Simulation summary

At the HSE level, Cl on O's site in monoclinic ZrO2 [P21/c] (on the 4e site with 3 Zr + 1 O neighbours at a mean 2.21 Å) (remark: this charge state isn't settled) shows a distance between Cl and its nearest neighbor Zr in the +1 charge state of 2.43 Å, a chlorine displacement from the lattice site in the +1 charge state of 0.68 Å, a distance between Cl and its nearest neighbor Zr in the -1 charge state of 2.40 Å and a chlorine displacement from the lattice site in the -1 charge state of 1.05 Å.